Calculated properties

We ran TASK on H interstitial near the amorphous HfO2/amorphous Al2O3 interface (1.9 Å into the amorphous Al2O3 from interface 1, bonded to 1 O at charge +1, bonded to 2 Al at charge -1) (remark: one site in one model; a metastable level in HSE06; the H stays a proton, with its electrons on the stack's own atoms; not converged with the cell's size; the same calculation in HSE06 missed its lab check) and found that its (0/-1) charge transition level above the VBM of amorphous HfO2 is 1.84 eV.